Calculated properties

## β-Si$_3$N$_4$(0001) surface terminated with 6.0 NH$_2$ and 6.0 NH per nm², band of the twist of NH2 bonded to two Si (mixed with the Mo-N stretch of N bonded to Mo and Si; Si-N stretch of N bonded to Mo and Si; the lower in wavenumber of 2 such; one mode per cell) at the reacting site after the step N-MoF5* + N2H4 → N-MoF4(NHNH2)* + HF (earlier: MoF6 binds at N-H and loses F as HF; one surface proton had also moved), cell area 1.5 nm²
r2SCAN+rVV10 results
remark: not checked against measurements; the product may have lower forms
IR intensity per cell with the field normal to the surface: 150 km/mol

## glassy InGaZnO$_4$, H atom (neighbours In at 1.97 Å (which has 5 O), In at 2.25 Å (5 O); nearest O at 2.64 and 2.79 Å) at an O vacancy holding one H (charge +1; as H on metal; the missing O was bonded to 3 In and 1 Ga; nearest metals In at 2.1 Å, In at 2.2 Å, Ga at 2.3 Å, In at 2.3 Å and Ga at 3.3 Å)
r2SCAN meta-GGA results
remark: such values missed their lab check, which had only other elements; a learned potential made the glass
²H quadrupole coupling C_Q (eQV_zz/h): 0.026 MHz
asymmetry η$_Q$ of the quadrupole coupling tensor: 0.48

## the gas-phase reaction Hf(CH3)2Cp2 + SiH3OH → Hf(OSiH3)(CH3)Cp2 + CH4, second reactant: a molecular model of a lone silanol, in its smallest model; surface modeled: silica
ωB97X-D3(BJ) results
distance between the newly bonded Hf and O atoms in the first product: 1.98 Å
Mayer's bond order for the new hafnium-oxygen bond in the first-listed product: 0.94
partial atomic charge (Hirshfeld) on Hf in product 1: 0.59 e
interatomic distance R(H-C) of the newly created bond in the second product: 1.10 Å
Mayer bond order (MBO) of the newly formed H–C bond in the second product: 1.00

## L12 Al$_3$Sc, rhenium-on-scandium substitution
RPBE results
remark: not checked against measurements
defect relaxation volume: -11.4 Å^3
slope of the defect formation energy versus biaxial strain in the (001) plane (tensile positive): 92 meV/%
dE_f/dε (uniaxial stress ∥ [100], tensile ε > 0): 38 meV/%